Calculated properties

According to BEEF-vdW on rev-vdW-DF2 geometries, an ordered monolayer of the carboxylic acid C5H10O2 (R-COOH → RCOO* + ½ H2, R = butyl) on bare Ir(111) (5.24 molecules per nm², 1 per cell) (remark: not checked against measurements) has a work function of the uncoated surface of 5.72 eV.
According to BEEF-vdW on rev-vdW-DF2 geometries, an ordered monolayer of the amine C18H39N (R-NH2 → RNH2*, R = octadecyl) on unfunctionalized RuO2(110) (Γ = 5.1 molecules nm⁻², 2/cell) (remark: not checked against measurements; r2SCAN+rVV10's magnetism here may be an artefact) has a work function of the uncoated surface of 5.78 eV.
According to r²SCAN+rVV10 on rev-vdW-DF2 geometries, an ordered monolayer of the thiol C7H8S (R-SH → RS* + ½ H2, R = benzyl) on pristine (111) facet of Al (Γ = 4.15 molecules nm⁻², 2/cell) (remark: not checked against measurements) has a work function of the uncoated surface of 4.15 eV.